Calculations on Al/Co(0001) (single adatom, 1.5% biaxial tensile strain) with RPBE yield a shortest distance to an Co atom at the transition state of the lowest-barrier hop of 2.35 Å, an adatom z coordinate at the saddle point of the easiest hop, with the clean surface's topmost atom at z = 0 of 1.89 Å, a q_Bader(TS), lowest-barrier hop of 0.80 e and a magnitude of the adatom's Hirshfeld spin moment at the transition state of the lowest-barrier hop of 0.00 μ_B.